Simulation summary

[HSE06] alpha-aluminum oxide, Hf–O complex (Hf_{Al}–O_{i}), charge 0, spin 1/2, about C1 symmetry (remark: this charge is never the stable one): total net spin on aluminum atoms = -0.02 electrons, total net spin on hafnium atoms = 0.02 electrons, total net spin on oxygen atoms = 1.00 electrons